r²SCAN gives Ac₂FeN₃ (Immm, orthorhombic) an energy of formation of -1.02 eV per atom.

HSE06 predicts that RbPHSe₃ (C2/m, monoclinic) has a calculated band gap of 1.99 eV.